Computed values

GeTiN2O (I4mm) by r2SCAN => density 4.002 g cm⁻³, avg. NN distance r_NN 1.845 Å, a-axis length 3.702 Å, length of lattice vector c 9.963 Å, average distance from the Ge site to its 5 nearest neighbors 1.919 Å
tetragonal sodium aluminum gallium sulfide (Na₂AlGaS₄) (I-4) by MS-PBEl => formation enthalpy -1.13 eV/atom
rhombohedral LaFeO3 (R-3c), at 2.5 GPa by HSE06 (remark: doubtful) => calculated electronic band gap 1.83 eV
monoclinic yttrium tantalum oxide (YTaO₄) (C2/m) by PET-OMat-S+D3(BJ) (machine-learned potential) (remark: without LO-TO splitting) => top zone-centre optical mode 843 cm⁻¹ [measured: YTaO4 (M fergusonite (monoclinic)): highest zone-centre phonon 825 cm⁻¹ (Raman-active modes only, Raman spectroscopy)]